Computed values

Crystal; System; Method; Remark; Root-mean-square deviation of the formation energy from its site average, charge 0 [eV]; Root-mean-square deviation of the formation energy from its site average, charge -2 [eV]
interstitial O in loosely packed, low-density amorphous InGaZnO4 (5.53 g/cm³); electron chemical potential at the CBM, ½O2 as the reservoir; hybrid DFT (HSE06); "a learned potential made the glass; not checked against measurements, and a related check on crystals missed"; 0.26; 0.42